Simulation summary

the InAs/GaSb(001) heterojunction with an interfacial B_Ga defect (1.33×10¹⁴ atoms/cm²) was studied in DFT (r2SCAN), where its site energy when replacing gallium in the interior of GaSb, with the main interface site taken as zero equals 0.00 eV, its energy on the Ga site in the eighth atomic layer of GaSb relative to the main interface site equals 0.00 eV, its energy to move the impurity from the main interface site to the Ga site in the fourth atomic layer of GaSb equals 0.00 eV and its energy at the Ga site in the second atomic layer of GaSb relative to the main interface site equals 0.02 eV.
Te_Ge or Te_Si at the Ge/Si₀.₂₅Ge₀.₇₅(001) heterointerface (1.59×10¹⁴ atoms/cm²) was studied in DFT (r2SCAN) (remark: the alloy is an ordered stand-in), where its site energy when replacing germanium in the interior of Si₀.₂₅Ge₀.₇₅, with the main interface site taken as zero equals 0.03 eV, its site energy when replacing silicon in the interior of Si₀.₂₅Ge₀.₇₅, with the main interface site taken as zero equals 0.04 eV, its energy change on moving the dopant from the main interface site to the Si site in the sixth atomic layer on the Si₀.₂₅Ge₀.₇₅ side equals 0.04 eV, its energy on the Si site in the third Si₀.₂₅Ge₀.₇₅ atomic layer relative to the main interface site equals 0.00 eV, its energy on the Ge site in the third Si₀.₂₅Ge₀.₇₅ atomic layer relative to the main interface site equals 0.02 eV and its site energy w.r.t. the main interface site (substituting for Ge, 1st Si₀.₂₅Ge₀.₇₅ atomic layer) equals 0.00 eV.
Within DFT (r2SCAN), Si(111)/PtSi(110) heterointerface with Bi atoms occupying Si sites (1.3×10¹⁴ atoms/cm²) (remark: an idealized interface; this method failed its lab check) is found to have a relative energy when substituting for Si in the bulk-like region of Si (main interface site = 0) of 1.46 eV, an energy at the substitutional site in the sixth Si atomic layer relative to the main interface site of 1.36 eV, an energy for Si-site substitution in the third atomic layer of Si with respect to the main interfacial site of 1.08 eV, an energy on the substitutional site in the first atomic layer of Si relative to the main interface site of 0.65 eV, a site energy w.r.t. the main interface site (substituting for Si, 1st PtSi atomic layer) of 0.00 eV and a site energy when replacing silicon in the interior of PtSi, with the main interface site taken as zero of 2.07 eV.
Within DFT (r2SCAN), La in place of Ti at the interface of C49-TiSi2(021) on Si(110) (1.19×10¹⁴ per cm²) (remark: the contact is strongly strained; an idealized interface; this method failed its lab check) is found to have a relative energy when substituting for Si in the bulk-like region of Si (main interface site = 0) of 4.41 eV, an energy relative to the main interface site for substitution of Ti in the 3rd atomic layer of C49-TiSi₂ of 0.00 eV and a segregation-profile energy at the Ti site in the bulk-like region of C49-TiSi₂, zero at the main interface site of 3.31 eV.
Within DFT (r2SCAN), oxygen at an interfacial interstitial position in the NiSi₂(001)/Si(001) contact (1.69×10¹⁴ atoms/cm²) (remark: a lone dopant may differ; an idealized interface; this method failed its lab check) is found to have an interstitial energy in the silicon interior with respect to the main interface site of 0.23 eV, an energy change on moving from the main interface site to an interstitial site in the interface of 0.00 eV, an interstitial site energy in the bulk-like region of NiSi₂, referenced to the main interfacial site of 1.67 eV and a site energy when replacing silicon in the interior of NiSi₂, with the main interface site taken as zero of 1.96 eV.
Al in place of Ge at the interface of NiGe(101) on Ge(111) (1.79×10¹⁴ per cm²) was studied in DFT (r2SCAN) (remark: an idealized interface; this method failed its lab check), where its relative energy when substituting for Ge in the bulk-like region of Ge (main interface site = 0) equals 1.02 eV, its energy at the substitutional site in the sixth Ge atomic layer relative to the main interface site equals 0.97 eV, its energy for Ge-site substitution in the third atomic layer of Ge with respect to the main interfacial site equals 0.86 eV, its energy on the substitutional site in the first atomic layer of Ge relative to the main interface site equals 0.65 eV, its site energy w.r.t. the main interface site (substituting for Ge, 1st NiGe atomic layer) equals 0.09 eV and its energy at the Ge site in the second atomic layer of NiGe relative to the main interface site equals 0.13 eV.
Within DFT (r2SCAN), type-A CoSi₂(111)/Si(111) interface with S substituted for Si (1.95×10¹⁴ atoms/cm²) (remark: a nearly equal site gives another shift; the contact is strongly strained; a lone dopant may differ; an idealized interface; this method failed its lab check) is found to have a site energy when replacing cobalt in the interior of CoSi₂, with the main interface site taken as zero of 0.24 eV and a site energy when replacing silicon in the interior of CoSi₂, with the main interface site taken as zero of 0.26 eV.
Within DFT (r2SCAN), the Si₀.₇₅Ge₀.₂₅/Si(110) heterojunction with B on an interfacial Ge or Si site (1.19×10¹⁴ atoms/cm²) (remark: the alloy is an ordered stand-in) is found to have a site energy when replacing germanium in the interior of Si₀.₇₅Ge₀.₂₅, with the main interface site taken as zero of -0.03 eV and a site energy when replacing silicon in the interior of Si₀.₇₅Ge₀.₂₅, with the main interface site taken as zero of -0.01 eV.
Within hybrid DFT (HSE06), Si(111)/Er₃Si₅(0001) heterointerface with C atoms occupying Si sites (1.3×10¹⁴ atoms/cm²) (remark: another sort of site lies lower; an idealized interface; the same calculation in r2SCAN failed its lab check) is found to have a relative energy when substituting for Si in the bulk-like region of Si (main interface site = 0) of 0.07 eV, an energy for Si-site substitution in the third atomic layer of Si with respect to the main interfacial site of 0.00 eV, an energy change on moving from the main interface site to an interstitial site in the interface of -0.28 eV and a site energy when replacing silicon in the interior of Er₃Si₅, with the main interface site taken as zero of 0.79 eV.
phosphorus replacing silicon at the interface of C54 TiSi₂(111) on Si(001) (1.12×10¹⁴ atoms/cm²) was studied in DFT (r2SCAN) (remark: an idealized interface; this method failed its lab check), where its relative energy when substituting for Si in the bulk-like region of Si (main interface site = 0) equals 1.09 eV, its energy at the substitutional site in the seventh Si atomic layer relative to the main interface site equals 0.97 eV, its energy for Si-site substitution in the third atomic layer of Si with respect to the main interfacial site equals 0.59 eV, its energy on the substitutional site in the first atomic layer of Si relative to the main interface site equals 0.20 eV, its energy change on moving the impurity from the main interface site to a substitutional Si site in the second atomic plane of C54-TiSi₂ equals 0.00 eV and its substitutional site energy on the silicon sublattice, third atomic layer of C54-phase TiSi₂, with the main interface site as zero equals 0.11 eV.
Within DFT (r2SCAN), B substituting for Si at the Si(111)/SiO₂ interface (abrupt model) (1.95×10¹⁴ atoms/cm²) (remark: energies inside the insulator are largely the cost of charging the slab; an idealized interface; this method failed its lab check) is found to have a site energy when replacing silicon in the interior of SiO₂, with the main interface site taken as zero of 3.16 eV.
Within DFT (r2SCAN), interstitial fluorine at the interface of germanium grown on (001)-oriented silicon (1.69×10¹⁴ atoms/cm²) is found to have an interstitial energy in the silicon interior with respect to the main interface site of 0.17 eV, an energy change on moving from the main interface site to an interstitial site in the interface of 0.00 eV and an interstitial energy in the germanium interior with respect to the main interface site of 0.04 eV.
the In₀.₂₅Ga₀.₇₅N/GaN(0001) heterojunction with an interfacial H interstitial (2.85×10¹⁴ atoms/cm²) was studied in DFT (r2SCAN), where its interstitial site energy in the bulk-like region of GaN, referenced to the main interfacial site equals 0.57 eV, its energy change on moving from the main interface site to an interstitial site in the interface equals 0.00 eV and its interstitial site energy in the bulk-like region of In₀.₂₅Ga₀.₇₅N, referenced to the main interfacial site equals 0.04 eV.
Within hybrid DFT (HSE06), F as an interstitial at the interface of Ti(0001) on 4H-SiC(0001) (3.05×10¹⁴ per cm²) (remark: the contact is strongly strained; a lone dopant may differ; an idealized interface; the same calculation in r2SCAN failed its lab check on Si and Ge) is found to have an E(interstitial, bulk 4H-SiC) − E(main interface site) of 6.15 eV, an energy change on moving from the main interface site to an interstitial site in the interface of 0.00 eV and an interstitial energy in the titanium interior with respect to the main interface site of 0.19 eV.
the In₀.₂₅Ga₀.₇₅As/GaAs(001) heterojunction with an interfacial Cl interstitial (1.56×10¹⁴ atoms/cm²) was studied in DFT (r2SCAN), where its interstitial site energy in the bulk-like region of GaAs, referenced to the main interfacial site equals 0.46 eV, its energy change on moving from the main interface site to an interstitial site in the interface equals 0.00 eV and its interstitial site energy in the bulk-like region of In₀.₂₅Ga₀.₇₅As, referenced to the main interfacial site equals -0.07 eV.
Within hybrid DFT (HSE06), substitutional Y on the Ti site at the C49-TiSi₂(010)/Si(001) interface (1.69×10¹⁴ atoms/cm²) (remark: the contact is strongly strained; a lone dopant may differ; an idealized interface; the same calculation in r2SCAN failed its lab check) is found to have a layer-resolved impurity site energy, titanium site, atomic layer 2 of C49-TiSi₂, vs. main interface site of 0.00 eV and a segregation-profile energy at the Ti site in the bulk-like region of C49-TiSi₂, zero at the main interface site of 1.60 eV.